At the hybrid DFT (HSE06) level, an O vacancy with added N near the interface of amorphous La2O3 on amorphous SiO2 (1.8 Å into the amorphous La2O3 from interface 1) (remark: one site in one model; the defect moves or rebonds away from this site; a lower structure may be missing; includes a wider rearrangement of the stack; not checked against measurements) shows a passivation reaction energy referenced to N<sub>2</sub> molecules, with the Fermi level at mid-gap of amorphous La<sub>2</sub>O<sub>3</sub> (negative = exothermic) of 2.35 eV and a DFT reaction energy of NH<sub>3</sub> passivation with 3/2 H<sub>2</sub> by-product, E<sub>F</sub> at mid-gap in amorphous La<sub>2</sub>O<sub>3</sub> (negative values exothermic) of 3.46 eV.